| Formula | Space group | Method | Result |
|---|---|---|---|
| La6MgZn | I4/mmm | DFT-r2SCAN | shortest La–Mg distance 3.33 Å; shortest La–Zn distance 3.33 Å; shortest La–La distance 3.75 Å |
| triclinic C₂₈H₂₀Br₂HgN₈O₂ | P1̄, #2 | r2SCAN+rVV10 | shortest N–H distance 1.02 Å; shortest C–H distance 1.08 Å; shortest C–O distance 1.23 Å; shortest C–N distance 1.32 Å; shortest C–C distance 1.37 Å; shortest Hg–N distance 2.56 Å |
| Ta2RhIrSn2 | Pm | DFT-r2SCAN | shortest Rh–Sn distance 2.65 Å; shortest Ta–Ir distance 2.66 Å; shortest Ir–Sn distance 2.67 Å; shortest Ta–Rh distance 2.67 Å |
| monoclinic Y₂Pd₃Ag₂ | C2/m, #12 | DFT-r2SCAN | shortest Y–Pd distance 2.83 Å; shortest Pd–Ag distance 2.93 Å |